First-principles data

LiNd$_{2}$Si$_{2}$ [P4/mbm], (201) facet; the study of adsorption in HSE06+D4 (starting from r2SCAN's structures); adsorption energy of H by HSE06+D4 -0.79 eV; adsorption energy of CO by HSE06+D4 -1.63 eV; adsorption energy of H less that of CO by HSE06+D4 0.84 eV